Compound, Symmetry, experiment, Functional, Remark, ΔH_f [eV atom⁻¹]
MgAlPSe, R3m, -, TPSS, doubtful: it includes the strain energy of another functional's geometry, -0.91
monoclinic Cu4SiGeS4Te2, "Cm, #8", -, r2SCAN, -, -0.36
Ca2LaAl9, R-3m, -, r2SCAN, -, -0.35
AlNbO4, Pnc2, -, SevenNet-l3i5 (machine-learned potential), -, -2.70
SrMgAu2In2, P-3m1, -, SevenNet-0 (machine-learned potential), -, -0.52
tetragonal CaCuAl, "P4/nmm, #129", -, r2SCAN, -, -0.28
A15 Nb3Ir, -, -, PBEsol, -, -0.44
rhombohedral Ca2GaIO6, "R3, #146", -, PBEsol, -, -1.88
rhombohedral BaSrZr2O6, "R3, #146", -, MACE-MPA-0 (machine-learned potential), -, -3.33
tetragonal iridium monosilicide, "P4/nmm, #129", IrSi (Pnma): formation enthalpy = -133.89 kJ/mol, RPA@r²SCAN, -, -0.41
trigonal HfP2O6F2, "P-3m1, #164", -, r²SCAN+rVV10, doubtful: it includes the strain energy of another functional's geometry, -3.07
tetragonal Na3BiS4, "I-42m, #121", -, r²SCAN+SOC, -, -0.74